DFT results

compound & space group & functional & result \\
\hline
tetragonal YSc2InN4 & I4/mmm & r2SCAN+rVV10 & calculated smallest direct gap 1.057 eV \\
orthorhombic Sn2CSi5 & Cmm2 & revPBE+D3(BJ) & cell volume per atom 19.8 Å3/atom \\